First-principles data

Compound & Symmetry & System & Functional & Lattice constant a [Å] & Lattice constant c [Å] & Mean distance from the doped site to its 4 nearest neighbours [Å] & Change in volume per atom [%] \\
\hline
MnGa2O4 & I-4 & Fe substituting for Mn, 1 in 5 & r²SCAN & 4.725 & 8.422 & 2.008 & -0.401 \\